Computed values

Q: What does DD-r²SCAN give for a Nᵢ center in baddeleyite-type HfO₂ (total magnetic moment 0 μB for q = +3 and 1 μB for q = +2) (remark: the host also self-traps holes; such values missed their lab check)?
A: The Franck-Condon photoionization energy for hole release from charge +3 is 2.66 eV.